Simulation summary

Q: What does DFT-HSE06 give for triclinic C16H12N3O4Re [P-1]?
A: The computed minimum vertical gap between the valence and conduction bands is 3.41 eV, the bandgap calculated with spin–orbit coupling (SOC) is 3.32 eV and the computed SOC-corrected minimum direct gap is 3.38 eV.

Task: estimate the DFT-HSE06 result for Sr3CdTa2O9 [C2].
Answer: computed minimum vertical gap between the valence and conduction bands 5.47 eV, bandgap calculated with spin–orbit coupling (SOC) 5.15 eV and computed SOC-corrected minimum direct gap 5.40 eV

Task: estimate the r²SCAN+U result for Gd6PuO12 [R-3].
Answer: computed minimum vertical gap between the valence and conduction bands 1.47 eV and bandgap calculated with spin–orbit coupling (SOC) 1.43 eV

Task: estimate the DFT-HSE06 result for monoclinic PbHgCl4 [C2/c].
Answer: computed minimum vertical gap between the valence and conduction bands 4.02 eV, bandgap calculated with spin–orbit coupling (SOC) 3.72 eV and computed SOC-corrected minimum direct gap 3.86 eV

Task: estimate the DFT-HSE06 result for tetragonal Mg(BC4N4)2·2H2O [I-42d].
Answer: computed minimum vertical gap between the valence and conduction bands 7.31 eV and bandgap calculated with spin–orbit coupling (SOC) 7.30 eV

Task: estimate the DFT-HSE06 result for monoclinic NaAmTiO4 [P2_1/m].
Answer: computed minimum vertical gap between the valence and conduction bands 1.82 eV

Task: estimate the GW (G₀W₀@r²SCAN) result for In3AsP2 [Cc].
Answer: computed minimum vertical gap between the valence and conduction bands 1.04 eV, Z_VBM 0.76, quasiparticle weight at the conduction band minimum 0.78, bandgap calculated with spin–orbit coupling (SOC) 0.99 eV and computed SOC-corrected minimum direct gap 0.99 eV

Task: estimate the DFT-HSE06 result for trigonal KNpVBr6 [P-31c].
Answer: computed minimum vertical gap between the valence and conduction bands 3.75 eV

Task: estimate the DFT-HSE06 result for trigonal CsMnScCl6 [P312].
Answer: computed minimum vertical gap between the valence and conduction bands 4.66 eV

Q: What does DFT-HSE06 give for shirokshinite (K0.5Na0.5MgSi2O5F)?
A: The computed minimum vertical gap between the valence and conduction bands is 7.27 eV and the bandgap calculated with spin–orbit coupling (SOC) is 7.27 eV.

Q: What does DFT-HSE06 give for triclinic C20H15FN2O2 [P-1]?
A: The computed minimum vertical gap between the valence and conduction bands is 3.68 eV and the bandgap calculated with spin–orbit coupling (SOC) is 3.65 eV.

Task: estimate the r²SCAN+U result for KCdUCl6 [P-31c].
Answer: computed minimum vertical gap between the valence and conduction bands 1.82 eV and bandgap calculated with spin–orbit coupling (SOC) 1.55 eV

Q: What does DFT-HSE06 give for orthorhombic RaPdCl5 [Immm]?
A: The computed minimum vertical gap between the valence and conduction bands is 1.59 eV.

Q: What does DFT-HSE06 give for monoclinic Li3Sc2(PO4)3 [P2_1/c]?
A: The computed minimum vertical gap between the valence and conduction bands is 7.01 eV and the bandgap calculated with spin–orbit coupling (SOC) is 6.98 eV.

Q: What does r²SCAN+U give for monoclinic V3O3(PO4)2 [P2_1/c]?
A: The computed minimum vertical gap between the valence and conduction bands is 0.81 eV.

Q: What does DFT-HSE06 give for trigonal Cs3Ag2F9 [P-3m1]?
A: The computed minimum vertical gap between the valence and conduction bands is 2.90 eV.